{"formula": "clean TiN(100) surface", "case": "C atom (bonded to H and 2 C, and to Ti of the surface; one of 2 alike) of intact adsorbed benzaldehyde, coverage 0.86 per nm²", "xc": "r2SCAN ΔSCF on r2SCAN+rVV10 geometries", "remark": "not checked against measurements", "core-level C 1s binding-energy shift (relative to C bonded to H and 2 C in gaseous benzaldehyde, 1.39 and 1.39 Å from its heavy neighbours, after adding the adsorbate-free surface's work function) [eV]": -3.90, "initial-state part of the C 1s shift (relative to C bonded to H and 2 C in gaseous benzaldehyde, 1.39 and 1.39 Å from its heavy neighbours, after adding the adsorbate-free surface's work function) [eV]": -1.32, "final-state (screening) part of the C 1s shift (relative to C bonded to H and 2 C in gaseous benzaldehyde, 1.39 and 1.39 Å from its heavy neighbours, after adding the adsorbate-free surface's work function) [eV]": -2.58}
{"formula": "CH3-functionalized a-SiO2 with 4.1 Si-CH3 sites per nm²", "case": "C atom (in a molecule with no bond to the surface; bonded to 3 H and O) of intact adsorbed Hf(MeCp)2Me(OMe), coverage 0.69 per nm²", "xc": "PBEsol ΔSCF on r2SCAN+rVV10 geometries", "remark": "not checked against measurements; one small patch, and a learned potential made the glass", "core-level C 1s binding-energy shift (relative to C bonded to 3 H and O in gaseous Hf(MeCp)2Me(OMe)) [eV]": -0.85}